Formula & Symmetry & Case & Method & Remark & Result \\
\hline
InGaZnO₄ & P2/m & complex of Al at the Zn position and a Zn vacancy defect, Ga and Zn ordered in rows, charge 0, spin 1/2, about C1 symmetry, nucleus: Ga with 4 O at 1.87 to 1.88 Å, 2.36 Å from the atom with the most spin & PBEsol on HSE06 geometries & this charge is never the stable one & quadrupole coupling eQVzz/h of ⁶⁹Ga -9.27 MHz; net spin on the atom (in its Voronoi cell) -0.004 electrons \\
β-Ga₂O₃ & C2/m & Mg at the Ga position, charge +1, spin 1, on the Ga site with 6 O at a mean 2.00 Å, about C1 symmetry, nucleus: Ga with 4 O at 1.81 to 1.92 Å, 1.92 Å from the atom with the most spin & PBEsol on HSE06 geometries & - & quadrupole coupling eQVzz/h of ⁶⁹Ga 27.8 MHz; net spin on the atom (in its Voronoi cell) -0.004 electrons \\
wurtzite GaN & P6₃mc & Si at the N position, charge 0, spin 1/2, about C1 symmetry, nucleus: Ga with 4 N at 1.93 to 1.95 Å, 4.99 Å from the atom with the most spin & HSE06 & - & quadrupole coupling eQVzz/h of ⁶⁹Ga -7.00 MHz; field-gradient asymmetry η 0.53; net spin on the atom (in its Voronoi cell) 0.007 electrons; net s spin on the atom (in its PAW sphere) 0.001 electrons; net p spin on the atom (in its PAW sphere) 0.004 electrons; net d spin on the atom (in its PAW sphere) 0.003 electrons \\
cassiterite (SnO₂) & - & Ga at the Sn position, charge +1, spin 1, about C2v symmetry, nucleus: Ga with 6 O at 1.90 to 2.21 Å, part of the defect, 2.21 Å from the atom with the most spin & PBEsol on HSE06 geometries & not a gapped ground state in this method & quadrupole coupling eQVzz/h of ⁶⁹Ga 21.2 MHz; net spin on the atom (in its Voronoi cell) -0.010 electrons \\